Crystal, Space group, Case, Functional, Remark, Result
NTa2, P-31m, interstitial Pt diffusion, DFT-r2SCAN, -, Bader charge of Pt (in the lowest state) -1.86 e; magnetic moment of Pt (in the lowest state) 0 μB; relaxation volume (in the lowest state) 22.4 Å³; shortest Pt-Ta distance (in the lowest state) 2.38 Å
IrO2, P42/mnm, "Pt migration by the vacancy mechanism, on Ir's site, paired with a vacancy of Ir", DFT-r2SCAN, a structure wasn't relaxed in its final electronic state, Bader charge of Pt (in the lowest state) 1.73 e; magnetic moment of Pt (in the lowest state) 0.02 μB; relaxation volume (in the lowest state) -3.2 Å³; shortest Pt-O distance (in the lowest state) 1.97 Å
Al2Au, Fm-3m, substitutional Pt on the Au site (Pt_Au), DFT-r2SCAN, -, Bader charge of Pt -4.50 e; magnetic moment of Pt 0 μB; relaxation volume -2.4 Å³; shortest Pt-Al distance 2.55 Å
clean Pt(111), -, "surface Pt atom (bonded to 9 Pt, and to C of the adsorbate; 0.1 Å above the adsorbate-free surface's top heavy atom; one of 2 alike) beside intact adsorbed acetylacetone (enol), coverage 0.94 per nm²", r²SCAN on r²SCAN+rVV10 geometries, -, "Bader charge of Pt (ground state) 0.03 e; Bader charge of Pt (with the core hole, counting its charge) 0.07 e; range of the initial-state Pt 4f7/2 shifts over the like atoms (highest less lowest) 0.22 eV"
Pt on Ni's site in amorphous Ni60Nb40, -, mean over sites, DFT-r2SCAN, a learned potential made the glass, Bader charge of Pt -1.36 e; Bader volume of Pt 19.7 Å³; magnetic moment of Pt 0 μB; distance from Pt to its nearest atom 2.45 Å
Pt atom inserted into amorphous W50Si20N30, -, "relaxed from the largest voids, mean over sites", DFT-r2SCAN, a learned potential made the glass, Bader charge of Pt (at rest) -1.11 e; Bader volume of Pt (at rest) 19.5 Å³; magnetic moment of Pt (at rest) 0 μB; distance from Pt to its nearest atom (at rest) 2.34 Å
added Pt atom in a-SiN:H (H content 20 at.%), -, "charge 0, mean over cells", DFT-r2SCAN, the glass is a bond-switching model, Bader charge of Pt (at the transition state of migration) -0.24 e; net spin moment (at the transition state of migration) 0.0 μB; distance from Pt to its nearest atom (at the transition state of migration) 1.88 Å; strain energy of the glass (at the transition state of migration) 1.58 eV
Pt atom inserted into amorphous Al2O3, -, "charge +4, mean over cells' lowest sites", DFT-r2SCAN, a learned potential made the glass; charge or spin leaves the guest in some cells; an electronic state is unsure, Bader charge of Pt 1.45 e; net spin moment 0.0 μB
wurtzite GaN, -, "interstitial Pt (Pt_i), charge +4, atom: Pt with 6 N at 2.08 to 2.36 Å and 3 Ga at 2.40 to 2.45 Å, part of the defect", DFT-r2SCAN, -, Bader charge of Pt (ground state) 0.74 e
CMo, P-6m2, "Pt diffusing by the vacancy mechanism, on Mo's site, paired with a vacancy of Mo", DFT-r2SCAN, -, Bader charge of Pt (in the lowest state) 0.13 e; magnetic moment of Pt (in the lowest state) 0 μB; relaxation volume (in the lowest state) -1.4 Å³; shortest Pt-C distance (in the lowest state) 2.17 Å
4H-SiC, P63mc, "interstitial Pt, 4H polytype, charge +2, atom: Pt with 3 C at 1.84 to 2.15 Å and 4 Si at 2.19 to 2.55 Å, part of the defect", DFT-r2SCAN, -, Bader charge of Pt (ground state) -0.74 e
an extra Pt atom in hydrogenated amorphous silicon carbonitride (SiCN:H) with 39% H, -, "charge -1, mean over cells' lowest sites", DFT-r2SCAN, the glass is a bond-switching model, Bader charge of Pt -1.00 e; net spin moment 1 μB
bare GaAs(110), -, "Pt atom (bonded to 4 C, and to As of the surface) of intact adsorbed Pt(MeCp)Me3, coverage 0.74 per nm²", r²SCAN on r²SCAN+rVV10 geometries, "partly dissociated, with a bond stretched by over 18%", "Bader charge of Pt (ground state) 0.39 e; Bader charge of Pt (with the core hole, counting its charge) 0.37 e; adsorbate's gain of Bader electrons with the core hole (which overstates the charge transfer) 0.37"